Simulation summary

compound  symmetry  method  G-modulus [GPa]  modulus of elasticity [GPa]
LiCs3Si4As4Te4  R3m, rhombohedral  r2SCAN meta-GGA  2  6
AlBe4Co  P-6m2, hexagonal  r2SCAN meta-GGA  155  347